We ran r2SCAN+rVV10 on the reaction CF3C2H4SH → C3H4F3S* + H* (by S-H scission, with the H going to the surface's N) on bare TiN(100) (1.16 nm² cell) (remark: this method missed its lab check on barriers) and found that its activation barrier (from the adsorbed state) is 0.16 eV and its transition-state energy (relative to the separated reactants) is -0.83 eV.
When an O atom (bonded to 2 In, 1 Ga and 1 Zn; 3.28 Å from the defect) at an O vacancy (charge 0; the missing O was bonded to 1 In and 2 Ga; nearest metals Ga at 1.4 Å, In at 1.7 Å, Ga at 2.9 Å, Zn at 3.3 Å and Ga at 3.4 Å) in a-In–Ga–Zn–O with cation ratio In:Ga:Zn = 1:2:1 is calculated with LAK on r2SCAN geometries (remark: such values missed their lab check; a learned potential made the glass), the quadrupole coupling C_Q of ¹⁷O is -2.17 MHz.